Calculated properties

ZrTi3N2 in Amm2, (010) surface, 13.9 Å film by r2SCAN+SOC -> surface energy 2.25 J/m2